Calculated properties

* Mn3GeBr8 [R-3m]: r²SCAN+U+rVV10 average atomic basin volume of manganese from Bader analysis 12.3 Å3, average atomic basin volume of germanium from Bader analysis 17.0 Å3, average atomic basin volume of bromine from Bader analysis 34.5 Å3
* Cu1 Ta2 [I4/mmm]: DFT (r2SCAN) average atomic basin volume of tantalum from Bader analysis 16.6 Å3, average atomic basin volume of copper from Bader analysis 14.6 Å3
* HfIrAuZn [I-4m2]: DFT (r2SCAN) average atomic basin volume of hafnium from Bader analysis 12.3 Å3, average atomic basin volume of iridium from Bader analysis 20.8 Å3, average atomic basin volume of gold from Bader analysis 19.5 Å3, average atomic basin volume of zinc from Bader analysis 12.1 Å3
* SrAu2Sn2 [C2/m]: DFT (r2SCAN) average atomic basin volume of strontium from Bader analysis 20.7 Å3, average atomic basin volume of gold from Bader analysis 27.3 Å3, average atomic basin volume of tin from Bader analysis 26.1 Å3
* Ga4 Ge4 La3 [P2/m]: DFT (r2SCAN) average atomic basin volume of lanthanum from Bader analysis 23.5 Å3, average atomic basin volume of gallium from Bader analysis 20.7 Å3, average atomic basin volume of germanium from Bader analysis 26.3 Å3
* Eu2 La1 Pb3 Pd1 Pt2 [Amm2]: DFT (r2SCAN) average atomic basin volume of lanthanum from Bader analysis 21.6 Å3, average atomic basin volume of europium from Bader analysis 19.7 Å3, average atomic basin volume of palladium from Bader analysis 21.5 Å3, average atomic basin volume of platinum from Bader analysis 28.6 Å3, average atomic basin volume of lead from Bader analysis 27.2 Å3
* Nb1 Ni6 Zn1 [P4/mmm]: DFT (r2SCAN) average atomic basin volume of niobium from Bader analysis 12.0 Å3, average atomic basin volume of nickel from Bader analysis 11.5 Å3, average atomic basin volume of zinc from Bader analysis 10.6 Å3
* Ba3Ga2Ge3 [Cmcm]: DFT (r2SCAN) average atomic basin volume of barium from Bader analysis 29.8 Å3, average atomic basin volume of gallium from Bader analysis 21.9 Å3, average atomic basin volume of germanium from Bader analysis 32.0 Å3
* Fe1 Ni6 W2 [C2/m]: DFT (r2SCAN) average atomic basin volume of tungsten from Bader analysis 13.7 Å3, average atomic basin volume of iron from Bader analysis 10.5 Å3, average atomic basin volume of nickel from Bader analysis 11.2 Å3
* Cd1 Cl6 Rb1 Rh1 [P312]: r²SCAN+rVV10 average atomic basin volume of rubidium from Bader analysis 28.5 Å3, average atomic basin volume of cadmium from Bader analysis 16.0 Å3, average atomic basin volume of rhodium from Bader analysis 13.2 Å3, average atomic basin volume of chlorine from Bader analysis 30.1 Å3
* N6 Na3 Np2 Pa1 [C2/m]: DFT (r2SCAN) average atomic basin volume of sodium from Bader analysis 9.1 Å3, average atomic basin volume of protactinium from Bader analysis 17.6 Å3, average atomic basin volume of neptunium from Bader analysis 17.0 Å3, average atomic basin volume of nitrogen from Bader analysis 17.3 Å3
* LaRu2Ge2 [I4/mmm]: DFT (r2SCAN) average atomic basin volume of lanthanum from Bader analysis 21.2 Å3, average atomic basin volume of ruthenium from Bader analysis 19.0 Å3, average atomic basin volume of germanium from Bader analysis 17.4 Å3